DFT results

Calculations on monoclinic InPd$_5$ (space group C2/m, No. 12) with r2SCAN+SOC yield an electronic density of states near the Fermi level (within about 0.2 eV) of 0.752 states/eV per atom.
With MACE-MPA-0 (machine-learned potential), we obtain for Mg2HgO3 (space group P2/m) a formation energy of -1.82 eV per atom.
With PET-OMat-S (machine-learned potential), we obtain for tetragonal Fe$_2$Ti$_5$Ta (space group P$\bar{4}$m2, No. 115) a volume of 15.1 A^3/atom.
With HSE06+D3(BJ), we obtain for C8H12S4 (space group P-1) a volume of 11.0 A^3/atom.
With r²SCAN, we obtain for rhombohedral CdRh$_3$La$_2$ (space group R$\bar{3}$m, No. 166) a formation energy of -0.61 eV per atom.
Calculations on orthorhombic ScHSSe (space group Cmc2$_1$, No. 36) (+2% equibiaxial strain in (010)) with r2SCAN+rVV10 yield a volume of 22.2 A^3/atom.
With HSE, we obtain for orthorhombic Ga$_4$BaO$_7$ (space group Pmn2$_1$, No. 31) (-1% equibiaxial strain in (001)) a theoretical band-gap energy of 4.66 eV.
Calculations on triclinic Nb$_2$O$_5$ (space group P$\bar{1}$, No. 2) with GLLB-SC yield an orientationally averaged effective hole mass (harmonic average) of 1.119 m0.